Computed values

Formula; Symmetry; Functional; Volume [Å³ per atom]
Au3Y; Pmmn, No. 59; r2SCAN meta-GGA; 19.8
Mo14Rb4N21; P-6, No. 174; DFT (PBEsol); 12.6